Q: What does r²SCAN+rVV10 give for AlEt3 adsorbed on the adsorbate-free Al(111) surface (molecular adsorption, coverage 0.91 nm⁻²)?
A: The shortest Al–Al adsorbate–surface bond is 3.01 Å and the largest change in Al–C bond distance upon adsorption is 0.049 Å.